Simulation summary

HSE06 hybrid DFT run on fluorite-type In₂Pt, Ga-on-In substitution, 2.5% Ga doping finished: density of states within about 0.4 eV of the Fermi level = 0.339 states/eV per atom
HSE06 hybrid DFT run on In₄N₂PSb in Amm2, S-on-Sb substitution, sublattice concentration 1/4 finished: density of states within about 0.4 eV of the Fermi level = 0.082 states/eV per atom
WC run on Sc3CuZn2CdSi2 in Amm2 finished: density of states within about 0.4 eV of the Fermi level = 0.350 states/eV per atom
GFN1-xTB (tight binding) run on Si8CGe7 in Cm, neutral H interstitial, 32-atom cell finished: density of states within about 0.4 eV of the Fermi level = 0.148 states/eV per atom
r²SCAN+rVV10 run on D019 WCo3 in P63/mmc, Al substituting for Co, 1 in 18 finished: density of states within about 0.4 eV of the Fermi level = 0.614 states/eV per atom, spin polarisation near the Fermi level = 6.83 %, net spin moment of the cell = 8.057 μB, largest spin moment on one atom = 1.010 μB
OFR2 run on rhombohedral Bi, substitutional Co dopant, sublattice concentration 1/32 (remark: doubtful) finished: density of states within about 0.4 eV of the Fermi level = 0.335 states/eV per atom
mBEEF run on Hf3Zr2V3N8 in R3m finished: density of states within about 0.4 eV of the Fermi level = 0.522 states/eV per atom
r2SCAN meta-GGA run on BaSr3Cu2 in C2/m finished: density of states within about 0.4 eV of the Fermi level = 0.869 states/eV per atom
vdW-DF3-opt2 run on AgRh₄La₂Sb₃ in P4̄m2 (remark: doubtful: the average over energy may be far from the value at the Fermi level itself, and can even change the other way) finished: density of states within about 0.4 eV of the Fermi level = 0.643 states/eV per atom
r2SCAN meta-GGA run on Al₄Ti₂Sc in I4/mmm, Zr-on-Ti substitution, sublattice concentration 1/8 finished: density of states within about 0.4 eV of the Fermi level = 0.820 states/eV per atom
DFT (PBEsol) run on SrMg4Zn in Pmma finished: density of states within about 0.4 eV of the Fermi level = 0.496 states/eV per atom
r²SCAN-L run on YAgIn5 in P4/mmm, Cd substituting for Ag, 1 in 4 finished: density of states within about 0.4 eV of the Fermi level = 0.400 states/eV per atom
DFT (PBEsol) run on Au₇K₄Ge₂ in R3̄m, Ga-on-Ge substitution, sublattice concentration 1/4 finished: density of states within about 0.4 eV of the Fermi level = 0.243 states/eV per atom
DFT (PBEsol) run on Mo₈CP₃ in P422 finished: density of states within about 0.4 eV of the Fermi level = 0.690 states/eV per atom, energy of mixing from Mo2P and Mo2C in the I4/mcm structure = 44.16 meV/atom
r²SCAN+SOC run on HfTa5C6 in C2/m, neutral C interstitial, 36-atom cell finished: density of states within about 0.4 eV of the Fermi level = 0.260 states/eV per atom
WC run on In₈Ag₄La in C2/m, Pt-on-Ag substitution (site 2 of 2), 25% Pt doping finished: density of states within about 0.4 eV of the Fermi level = 0.347 states/eV per atom